DFT results

triclinic Nb₃Sc₁₁O₂₄ in #1
functional: DFT-r2SCAN
bulk modulus: 183 GPa

orthorhombic Ga₂Ca₃GeSi in #44
functional: DFT-r2SCAN
bulk modulus: 54 GPa

Ba2NdCu3O6 in P4/mmm
functional: DFT-r2SCAN
bulk modulus: 104 GPa

tetragonal ZrMg₁₂Sc₃ in #123
functional: DFT-r2SCAN
bulk modulus: 48 GPa

CaMg14Zr in P4/mmm
functional: DFT-r2SCAN
bulk modulus: 40 GPa

rhombohedral Fe₈Nb₃Mg in #160
functional: DFT-r2SCAN
bulk modulus: 148 GPa

monoclinic K₄P₂S₆·4H₂O in #14
functional: DFT-r2SCAN
bulk modulus: 21 GPa

SrPt3Ag2 in P6/mmm
functional: DFT-r2SCAN
bulk modulus: 132 GPa

orthorhombic MnZr₄N₂ in #63
functional: DFT-r2SCAN
bulk modulus: 148 GPa

tetragonal Ca₄GeSe₅ in #79
functional: r²SCAN+rVV10
bulk modulus: 52 GPa

monoclinic SnTi₂Ca₂O₈ in #12
functional: DFT-r2SCAN
bulk modulus: 132 GPa

tetragonal InSc₂Sb in #119
functional: DFT-r2SCAN
bulk modulus: 74 GPa

tetragonal GaAgGeSe₄ in #82
functional: r²SCAN+rVV10
bulk modulus: 37 GPa

orthorhombic Ga₃AuLa₂ in #25
functional: DFT-r2SCAN
bulk modulus: 72 GPa

tetragonal Rh₃RuLa₂P₄ in #115
functional: DFT-r2SCAN
bulk modulus: 161 GPa

hexagonal CuSrAs in #187
functional: DFT-r2SCAN
bulk modulus: 64 GPa

orthorhombic Ga₅Pt₂La in #71
functional: DFT-r2SCAN
bulk modulus: 106 GPa

tetragonal ScFeTeO₆ in #102
functional: r²SCAN+U
bulk modulus: 195 GPa

tetragonal NiFeMn₂N in #123
functional: DFT-r2SCAN
bulk modulus: 169 GPa

cubic AuNi₄Ta in #216
functional: DFT-r2SCAN
bulk modulus: 241 GPa

tetragonal InZr₂YN in #123
functional: DFT-r2SCAN
bulk modulus: 124 GPa

Ho3NSe3 in C2/c
functional: DFT-r2SCAN
bulk modulus: 69 GPa

tetragonal Al₈Cu₄Tm in #139
functional: DFT-r2SCAN
bulk modulus: 115 GPa

Pd5Au2In in I4/mmm
functional: DFT-r2SCAN
bulk modulus: 166 GPa